Q: What does transition-state theory on optB88-vdW//r2SCAN+rVV10 give for the reaction [C2H5O]* + MoF6 → F* + [C2H5O]MoF5 at a full inhibitor layer of ethanol (bound by EtOH + OH* → C2H5O* + H2O; 3.4 per nm²), less one molecule per cell, on a-SiO2 with an OH site density of 4.1 sites/nm² (at a gas pressure of 10 Pa, in a 1.45 nm² simulation cell) (remark: not checked against measurements; one patch of a glass that a learned potential made; the slab has a lower form; with estimated vibrations)?
A: The log10 of net reaction events per site per second at 250 °C, disregarding competing reactions is -9.3, the log10 of net reaction events per site per second at 400 °C, disregarding competing reactions is -7.5 and the log10 of net reaction events per site per second at 550 °C, disregarding competing reactions is -6.3.

Task: estimate the transition-state theory on r2SCAN+rVV10 result for the reaction SiMe3(OMe) → SiMe3* + OMe* (SiMe3(OMe) = methoxytrimethylsilane) on a-Al2O3 with an OH site density of 7.2 sites/nm² (at a gas pressure of 10 Pa, in a 1.11 nm² simulation cell) (remark: this method missed its lab check on sticking probabilities; one patch of a glass that a learned potential made; the product can fall back, so it assumes a further step that takes 1 s; the product is barely a minimum; the slab has a lower form; with estimated vibrations).
Answer: log10 of net reaction events per site per second at 150 °C, disregarding competing reactions -14.7, log10 of net reaction events per site per second at 250 °C, disregarding competing reactions -14.8, log10 of net reaction events per site per second at 350 °C, disregarding competing reactions -14.9 and log10 of net reaction events per site per second at 450 °C, disregarding competing reactions -14.9

Task: estimate the transition-state theory on rev-vdW-DF2//r2SCAN+rVV10 result for the reaction OH* + toluidine → C7H8N* + H2O (toluidine = p-toluidine) on a-HfO2 with an OH site density of 6.7 sites/nm² (at a gas pressure of 10 Pa, in a 1.19 nm² simulation cell) (remark: this method missed its lab check on sticking probabilities; one patch of a glass that a learned potential made; with estimated vibrations).
Answer: log10 of net reaction events per site per second at 150 °C, disregarding competing reactions -5.3, log10 of net reaction events per site per second at 250 °C, disregarding competing reactions -3.8, log10 of net reaction events per site per second at 350 °C, disregarding competing reactions -2.9 and log10 of net reaction events per site per second at 450 °C, disregarding competing reactions -2.3

Task: estimate the transition-state theory on optB88-vdW//r2SCAN+rVV10 result for the reaction [C6H4N3]H* + Hf(NMe2)4 → [C6H4N3]Hf(NMe2)3* + HNMe2 (Hf(NMe2)4 = tetrakis(dimethylamido)hafnium) at a full inhibitor layer of benzotriazole (bound by benzotriazole → C6H5N3*; 1.9 per nm²) on clean (0001) facet of Ru (at a gas pressure of 10 Pa, in a 1.57 nm² simulation cell) (remark: not checked against measurements; a higher saddle may lie on the way; with estimated vibrations).
Answer: log10 of net reaction events per site per second at 150 °C, disregarding competing reactions 4.0, log10 of net reaction events per site per second at 250 °C, disregarding competing reactions 2.4 and log10 of net reaction events per site per second at 350 °C, disregarding competing reactions 1.0

Task: estimate the transition-state theory on HSE06-D3(BJ)//r2SCAN+rVV10 result for the reaction N-H* + HfCl4 → N-HfCl3* + HCl at a full inhibitor layer of butanoic acid (bound by nPrCOOH + NH2* → C4H7O2* + NH3; 4.3 per nm²), less one molecule per cell, on amorphous Si3N4 film surface with NH2 and NH site densities of 4.3 and 4.3 nm⁻², respectively (at a gas pressure of 10 Pa, in a 1.16 nm² simulation cell) (remark: not checked against measurements; its edge-sharing tetrahedra may be unusually reactive; one patch of a glass that a learned potential made; the slab has a lower form; with estimated vibrations).
Answer: log10 of net reaction events per site per second at 150 °C, disregarding competing reactions -7.2, log10 of net reaction events per site per second at 250 °C, disregarding competing reactions -3.3 and log10 of net reaction events per site per second at 350 °C, disregarding competing reactions -1.3

Q: What does transition-state theory on r2SCAN+rVV10 give for the reaction Ru(EtCp)2 → C14H17Ru* + H* (by C-H scission; Ru(EtCp)2 = bis(ethylcyclopentadienyl)ruthenium) at a full inhibitor layer of (dimethylamino)trimethylsilane (bound by SiMe3(NMe2) → SiC5H14N* + ½ H2; 2.0 per nm²), less one molecule per cell, on clean (110) facet of W (at a gas pressure of 10 Pa, in a 1.48 nm² simulation cell) (remark: not checked against measurements; other bonds change too; with estimated vibrations)?
A: The log10 of net reaction events per site per second at 150 °C, disregarding competing reactions is 4.2, the log10 of net reaction events per site per second at 250 °C, disregarding competing reactions is 4.1 and the log10 of net reaction events per site per second at 350 °C, disregarding competing reactions is 4.1.

Q: What does transition-state theory on r2SCAN+rVV10 give for the reaction [C4H9S]* + AlMe3 → Me* + [C4H9S]AlMe2 (AlMe3 = trimethylaluminium) at a full inhibitor layer of butanethiol (bound by BuSH → C4H9S* + ½ H2; 6.1 per nm²) on bare Cu(111) (1.48 nm² cell, gas at 10 Pa) (remark: not checked against measurements; a higher saddle may lie on the way; from a constrained structure, not a true saddle; with estimated vibrations)?
A: The log10 of net reaction events per site per second at 150 °C, disregarding competing reactions is -28.8, the log10 of net reaction events per site per second at 250 °C, disregarding competing reactions is -23.4 and the log10 of net reaction events per site per second at 350 °C, disregarding competing reactions is -19.7.

Task: estimate the transition-state theory on r2SCAN+rVV10 result for the reaction Ru(EtCp)2 → Ru(EtCp)* + EtCp* (Ru(EtCp)2 = bis(ethylcyclopentadienyl)ruthenium) at a full inhibitor layer of 3-hexyne (bound by hexyne → C6H9* + ½ H2; 3.3 per nm²), less one molecule per cell, on clean (110) facet of Mo (at a gas pressure of 10 Pa, in a 1.54 nm² simulation cell) (remark: not checked against measurements; a spectator ligand has slipped on or left its metal; from a constrained structure, not a true saddle; the inhibitors move aside, over an unknown barrier; the product can fall back, so it assumes a further step that takes 1 s; with estimated vibrations).
Answer: log10 of net reaction events per site per second at 150 °C, disregarding competing reactions -20.5, log10 of net reaction events per site per second at 250 °C, disregarding competing reactions -19.3 and log10 of net reaction events per site per second at 350 °C, disregarding competing reactions -18.5